compound; experiment; method; result
cubic ZnS(110)/Si(100) heterojunction, lattice match 3; the interface of Si with ZnS: valence band offset 1.7 eV (in size, (001) face, Si(001) substrate); r2SCAN+rVV10 with HSE06 band edges; "Ev(ZnS) - Ev(Si) -1.78 eV; Ec(ZnS) - Ec(Si) 0.513 eV"
LiRhO2(10-14)/TiO2(100) [P4_2/mnm] heterojunction; -; r2SCAN+rVV10 with HSE06 band edges; "Ev(LiRhO2) - Ev(TiO2) 1.51 eV; Ec(LiRhO2) - Ec(TiO2) 1.52 eV"
TaRuSb(100)/KMnF3(100) heterojunction; -; r2SCAN+rVV10 with HSE06 band edges; "Ev(TaRuSb) - Ev(KMnF3) 1.45 eV; Ec(TaRuSb) - Ec(KMnF3) -2.38 eV"
F-43m GaSb(110) on Pnma GeS(100); -; r2SCAN+rVV10 with HSE06 band edges; "Ev(GaSb) - Ev(GeS) 0.459 eV; Ec(GaSb) - Ec(GeS) -0.615 eV"